Calculated properties

Crystal	Symmetry	System	observed	Method	Remark	E_f [eV atom⁻¹]
NiPt0.5Fe0.5	P4/mmm	randomly substituted solid solution	-	r²SCAN	-	-0.15
Au(Al0.738Ga0.262)2	Fm-3m	randomly substituted solid solution	-	r²SCAN	-	-0.41
GaSe2	P1	-	-	r²SCAN+rVV10	-	-0.46
Ni0.75Fe0.25Ta2O6	P42/mnm	randomly substituted solid solution	-	r²SCAN+U	-	-2.81
HfSTe	P-3m1	randomly substituted solid solution	-	r²SCAN+rVV10	-	-1.37
(Lu0.9In0.1)2Si2O7	C2/m	randomly substituted solid solution	-	r²SCAN	-	-3.39
Ta2O4.667Se0.333	C2/c	randomly substituted solid solution	-	r²SCAN	The cell didn't keep the structure that is given, since its atoms moved up to 0.9 Å from their sites, so its values are those of a distorted form	-2.83
zinc blende aluminum arsenide	F-43m	-	formation enthalpy -116.3 kJ/mol (zincblende, 300 K)	r²SCAN	-	-0.63
CdZnTe2	P-4m2	-	-	r²SCAN+rVV10	-	-0.51
CuPS3	P42/mnm	-	-	r²SCAN	-	-0.31
SrZr0.625Hf0.375O3	Pnma	random alloy	-	r²SCAN	-	-3.61
V3Ge0.75As0.25	Pm-3n	random alloy	-	r²SCAN	-	-0.42
manganese(II) orthosilicate olivine	-	-	formation enthalpy -1731.5 kJ/mol, or -2.5637 eV/atom (tephroite, 298.15 K)	r²SCAN+U	-	-2.53
Cu0.267Pd0.733RhO2	R-3m	random alloy	-	r²SCAN	-	-0.74
Ag0.492Pt0.508	Fm-3m	randomly substituted solid solution	-	r²SCAN	-	0.00
CuAl0.125Ga0.875Te2	I-42d	randomly substituted solid solution	-	r²SCAN+rVV10	-	-0.33